DFT results

At the HSE06 hybrid DFT level, cubic La2AuCu (Fm-3m, #225) shows an elastic constant C44 of 21.96 GPa, a Poisson's ratio (Hill average) of 0.338, a longitudinal speed of sound in a polycrystal of 3.241 km/s, a transverse speed of sound in a polycrystal of 1.603 km/s and an elastic Debye temperature of 180.4 K.
According to r2SCAN+SOC, cubic BaSrMgMoO6 (F-43m, #216) has a volume of 12.8 Å³/atom.
According to PET-OMat-S (machine-learned potential), tetragonal HfNb2WO10 (P4mm, #99) has a lowest optical phonon at the zone centre (negative if imaginary) of 51.94 cm⁻¹.
According to HISS, tetragonal SbSO (I4/mmm, #139) (+2% strain applied along the [110] axis) has an energy relative to the unstrained cell of 4.552 meV/atom and a uniaxial stress, positive in tension of 4.216 GPa.
At the r2SCAN meta-GGA level, rhombohedral AlBAs2 (R3m, #160) (P = 20 GPa) (remark: without LO-TO splitting) shows a top optical phonon of 754 cm-1.
At the r2SCAN meta-GGA level, tetragonal ScIr2Ga2 (I4/mmm, #139) (remark: without LO-TO splitting) shows a top optical phonon of 303 cm-1.
According to DFT-LDA, tetragonal Mg3ZnZr4Bi4 (I4mm, #107) has a density of states within about 0.4 eV of the Fermi level of 0.452 states/eV per atom.
According to DFT-LDA, BaW2Se6 (C2/m) has a calculated smallest direct gap of 0.503 eV.
According to HISS, orthorhombic TiVGe4 (F222, #22) has a density of states within about 0.2 eV of the Fermi level of 0.278 states/eV per atom.
According to PBE0+SOC, orthorhombic Sr2SiO4 (Fddd, #70) has a calculated band gap of 6.41 eV.
At the HSE06 hybrid DFT level, trigonal K2AgIrCl6 (P-3m1, #164) (+1% strain applied along the [1-100] axis) (remark: without LO-TO splitting) shows a top optical phonon of 322 cm-1.
According to WC, tetragonal YCuIn5 (P4/mmm, #123) has a calculated band gap of 0.00 eV.